Calculated properties

## trigonal C₂SiW [No. 156]
PBEsol results
mean density of states in a window of roughly ±0.4 eV centred on E_F: 0.329 states/eV per atom